r2SCAN shifted to the HSE06 gap predicts that TlAgBaF6 (space group P312) has an onset of direct absorption at 1 per μm of 3.75 eV, a calculated onset above band gap of 0.46 eV, an onset of direct absorption at 10 per μm of 6.60 eV, a direct absorption at 589 nm of 0.00 per μm and an efficiency of an ideal solar cell 0.5 μm thick by direct absorption of 0.8 %.
r2SCAN+rVV10 shifted to the HSE06 gap gives calcioaravaipaite (Ca2PbAlF9) an onset of direct absorption at 1 per μm of 7.43 eV, a calculated onset above band gap of 0.00 eV, an onset of direct absorption at 10 per μm of 7.46 eV, a direct absorption at 589 nm of 0.00 per μm and an efficiency of an ideal solar cell 0.5 μm thick by direct absorption of 0.0 %.